Calculated properties

DFT (PBEsol) predicts that a neutral In-on-Al antisite in In3AlSb4 [P3m1] (32-atom cell, from the pure elements) has an E_form of 0.0 eV.

DFT (PBEsol) predicts that the (010) surface of TaSi2C3 [Cmc21] (8.5 Å film) has a DOS near E_F (about ±0.2 eV) of 0.430 states/eV per atom.

r2SCAN meta-GGA predicts that CuMnSeTe [Cm] has a DOS near E_F (about ±0.4 eV) of 0.495 states/eV per atom and a largest single-site spin moment (m_max) of 4.299 μB.

r2SCAN+rVV10 predicts that Cs5AuAs2 [R-3m] has a computed widest DOS gap near the Fermi level E_F of 1.000 eV and a computed HOMO-LUMO gap of 1.000 eV.